Calculated properties

Within HSE06//r2SCAN+rVV10, the reaction HCl(g) → Cl(surface) + 1/2 H2(g) on initially bare diamond(100), with symmetric dimers (2×1), after adsorbing 19.8 Cl per nm² (1.01 nm² cell) (remark: r2SCAN+rVV10 missed its lab check on metals; a rebuilt layer, which a real surface needn't reach; r2SCAN+rVV10's magnetism here may be an artefact) is found to have a mean reaction energy (from zero up to this coverage) of 0.53 eV.
Within HSE06 (partly with r2SCAN force constants) + T-matrix and Boltzmann transport, the point defect Pb_Zn in ZnInGaO4 (IGZO) (space group R3m) (modeled as ordered, q = +2 defects at 1E20/cm³, no phonon scattering by electrons or holes) (remark: the same calculation in r2SCAN missed its lab check on dopants that give free carriers; the defect's scattering is probably a little low; the real, disordered material conducts heat much less well) is found to have a mean phonon-defect scattering rate (0.5 THz) of 0.045 ns⁻¹, a mean phonon-defect scattering rate (1 THz) of 1.0 ns⁻¹, a mean phonon-defect scattering rate (1.5 THz) of 12 ns⁻¹, a mean phonon-defect scattering rate (2 THz) of 100 ns⁻¹, a mean phonon-defect scattering rate (3 THz) of 71 ns⁻¹ and a mean phonon-defect scattering rate (4 THz) of 71 ns⁻¹.
CHCCHCC* → CHCC* + CHC* on the Al/Ir-terminated IrAl(110) surface with 15.6 preadsorbed Al atoms/nm² (surface cell area 1.02 nm²) was studied in optB88-vdW//rev-vdW-DF2 (remark: the same calculation in rev-vdW-DF2 missed its lab check on clean surfaces' barriers; the barrier may be too high, as the path starts above the reactants' lowest state; the surface itself rearranges), where its energy of the transition state less that on the clean surface, both relative to the gas equals -0.59 eV.
Within r2SCAN, an O atom (bonded to 2 Ga and 1 Zn; 3.46 Å from the defect) at an O vacancy holding two H (charge +2; as one H on metal and a hydroxyl; the missing O was bonded to 3 Ga; nearest metals Ga at 1.9 Å, Ga at 2.0 Å, Ga at 2.1 Å, Zn at 3.0 Å and Ga at 3.1 Å) in amorphous GaZnO_x (Ga/Zn = 5/1) (remark: such values missed their lab check; a learned potential made the glass) is found to have a quadrupole coupling C_Q of ¹⁷O of 5.54 MHz and a field-gradient asymmetry η of 0.36.